HSE06 run on NaCl-type tin selenide, (1 1 0) slab, film 8.4 angstroms in thickness finished: computed lowest direct band-gap energy E_dir = 1.150 eV; vs experiment: bulk SnSe (orthorhombic, Pnma): smallest direct gap 1.2 eV (300 K)
PBE run on AlBN2, (010)-oriented slab, roughly 10 angstroms thick, using the ordered phase's crystallographic axes, outermost aluminum atoms replaced by scandium finished: computed lowest direct band-gap energy E_dir = 1.410 eV